Computed values

crystal, space group, method, formation energy from the elements [eV/atom]
CaBiO₂Br, "C2/m, #12", r²SCAN+rVV10, -2.2
AgSn₃SbTe₅, "R3m, #160", r²SCAN+rVV10, -0.2
HoThSbO₂, "P4/mmm, #123", DFT (r2SCAN), -3.0
LaOsI, "P3̄m1, #164", r²SCAN+rVV10, -0.9
RbLiHfSe3, Cmcm, r²SCAN+rVV10, -1.6
BaTeI, "C2/m, #12", DFT (r2SCAN), -1.8
La₂Pt₂I, "P6₃/mmc, #194", r²SCAN+rVV10, -1.2
Cs₂Rb₂PtH₄, "I4/mmm, #139", r²SCAN+rVV10, -0.3